Calculated properties

Calculations on the aqueous cleavage of the Si-O bond of Si(SiH3)3-OH (a cluster model of silicon) by HF2⁻ (1 M etchant, 3 more waters treated explicitly, associative channel) with LC-ωPBE-D3(BJ)/SMD//B3LYP-D4 (remark: this method missed its lab check) yield a G_rel of the reactant complex (RC) at 25 °C, with the infinitely separated reactants set to zero of 22.4 kJ/mol, a free energy of activation from the separated reactants to the first transition state at 25 °C (Si–F bond formation with 2 hydrogen transfers) of 61.9 kJ/mol, a Gibbs free energy change for forming the intermediate adduct from the separated reactants at 25 °C of 47.4 kJ/mol and a relative Gibbs energy of the post-reaction complex (25 °C, separated reactants as zero) of 10.7 kJ/mol.
Calculations on Si–Si bond rupture in aqueous medium with F⁻ as the etching species (silicon represented by the cluster Si(OH)3–SiH3) (1 M etchant, 2 more waters treated explicitly, associative channel) with PBE0-D3(BJ)/SMD//B3LYP-D4 (remark: this method missed its lab check) yield a G_rel of the reactant complex (RC) at 25 °C, with the infinitely separated reactants set to zero of -3.3 kJ/mol, a ΔG‡(TS1) vs. separated reactants (Si–F formation, 25 °C) of 31.4 kJ/mol, a Gibbs free energy at 25 °C of adduct intermediate Int1 referenced to the infinitely separated reactants of 16.8 kJ/mol, a ΔG_TS2 (Si-Si breaking, T = 25 °C, relative to the free reactants) of 40.4 kJ/mol, a ΔG(IM2) relative to isolated reactants (bond cleaved, new group on central atom, T = 25 °C) of 9.6 kJ/mol and a TS3 free energy referenced to the free reactants (H transfer, 25 °C) of 9.7 kJ/mol.
Calculations on aqueous-phase Hf–O bond breaking by the OH⁻ anion in hafnium silicate modeled by the HfF3-OSi(OH)3 cluster (hydrolysis reaction, 3 additional explicit waters, etchant concentration 1 mol/L) with PBE0-D3(BJ)/SMD//B3LYP-D4 (remark: this method missed its lab check; includes the metal's uptake of water; the metal may hold too few waters; forms with a further bridge, which can be much lower, were left out) yield a G_rel of the reactant complex (RC) at 25 °C, with the infinitely separated reactants set to zero of -125.1 kJ/mol and a relative Gibbs energy of the post-reaction complex (25 °C, separated reactants as zero) of -108.8 kJ/mol.
With PBE0-D3(BJ)/SMD//B3LYP-D4, we obtain for the SiF3-SnH3 + CH3C(O)OOH reaction in water (Si-Sn bond oxidation, cluster model of SiGeSn) (multistep oxidation in 1 M etchant with 3 extra explicit solvent waters) (remark: this method missed its lab check) a G_rel of the reactant complex (RC) at 25 °C, with the infinitely separated reactants set to zero of 31.4 kJ/mol, a free energy of activation from the separated reactants to the first transition state at 25 °C (Si–O bond formation with 2 hydrogen transfers) of 34.3 kJ/mol, a Gibbs free energy change for forming the intermediate adduct from the separated reactants at 25 °C of 19.1 kJ/mol, a Gibbs energy of the second transition state relative to the separated reactants (Sn-O forms, Si-Sn breaks, O-O breaks and 2 H transfers, 25 °C) of 27.1 kJ/mol and a relative Gibbs energy of the post-reaction complex (25 °C, separated reactants as zero) of -450.6 kJ/mol.
With ωB97M-V/C-PCM//B3LYP-D4, we obtain for the aqueous cleavage of the Si-Ge bond of Si(GeH3)(OH)2-GeH3 (a cluster model of SiGe) by HF2⁻ (3 further explicit waters, etchant at 1 mol/L, associative path) (remark: this method missed its lab check) a G_rel of the reactant complex (RC) at 25 °C, with the infinitely separated reactants set to zero of 12.8 kJ/mol, a ΔG‡(TS1) vs. separated reactants (Si–F formation, 25 °C) of 50.4 kJ/mol, a Gibbs free energy at 25 °C of adduct intermediate Int1 referenced to the infinitely separated reactants of 26.6 kJ/mol, a Gibbs energy at 25 °C of the second transition state, where the silicon–germanium bond breaks, referenced to infinitely separated reactants of 31.9 kJ/mol, a ΔG(IM2) relative to isolated reactants (bond cleaved, new group on central atom, T = 25 °C) of 11.7 kJ/mol and a TS3 free energy referenced to the free reactants (H transfer, 25 °C) of 31.8 kJ/mol.
Calculations on the aqueous cleavage of the Si-Si bond of SiH3-SiH3 (a cluster model of silicon) by HF2⁻ with NH4⁺ (3 further explicit waters, etchant at 1 mol/L, its parts already together, associative path) with DLPNO-CCSD(T)/CBS//B3LYP-D4 plus ωB97M-V/SMD solvation (remark: this method missed its lab check) yield a G_rel of the reactant complex (RC) at 25 °C, with the infinitely separated reactants set to zero of 28.1 kJ/mol, a ΔG‡(TS1) vs. separated reactants (Si–F formation, 25 °C) of 92.6 kJ/mol, a Gibbs free energy change for forming the intermediate adduct from the separated reactants at 25 °C of 77.1 kJ/mol, a free energy of the second transition state (Si–Si bond breaking with hydrogen transfer) with respect to the isolated reactants at 25 °C of 109.3 kJ/mol and a relative Gibbs energy of the post-reaction complex (25 °C, separated reactants as zero) of -72.0 kJ/mol.
Calculations on the aqueous GeH2(OH)-SiH3 + OH⁻ reaction (Ge–Si cleavage, SiGe cluster model) (1 M etchant, 3 more waters treated explicitly, associative channel) with PBE0-D3(BJ)/SMD//B3LYP-D4 (remark: this method missed its lab check) yield a G_rel of the reactant complex (RC) at 25 °C, with the infinitely separated reactants set to zero of 12.1 kJ/mol, a Gibbs energy of activation for TS1 measured from the separated reactants (Ge-O formation and H transfer, 25 °C) of 40.8 kJ/mol, a Gibbs free energy at 25 °C of adduct intermediate Int1 referenced to the infinitely separated reactants of 35.8 kJ/mol, a Gibbs energy at 25 °C of the second transition state, where the germanium–silicon bond breaks, referenced to infinitely separated reactants of 90.6 kJ/mol, a ΔG(IM2) relative to isolated reactants (bond cleaved, new group on central atom, T = 25 °C) of 73.6 kJ/mol and a TS3 free energy referenced to the free reactants (H transfer, 25 °C) of 81.2 kJ/mol.
With ωB97M-V/SMD//B3LYP-D4, we obtain for the aqueous cleavage of the Si-Si bond of Si(OH)3-SiH2BH3⁻ (a cluster model of boron-doped silicon) by F⁻ (1 M etchant, 3 more waters treated explicitly, associative channel) (remark: this method missed its lab check; continuum solvation is poor at so high a charge) a G_rel of the reactant complex (RC) at 25 °C, with the infinitely separated reactants set to zero of 26.7 kJ/mol, a ΔG‡(TS1) vs. separated reactants (Si–F formation, 25 °C) of 60.3 kJ/mol, a Gibbs free energy change for forming the intermediate adduct from the separated reactants at 25 °C of 51.2 kJ/mol, a free energy of the second transition state (Si–Si bond breaking with hydrogen transfer) with respect to the isolated reactants at 25 °C of 114.2 kJ/mol and a relative Gibbs energy of the post-reaction complex (25 °C, separated reactants as zero) of -81.7 kJ/mol.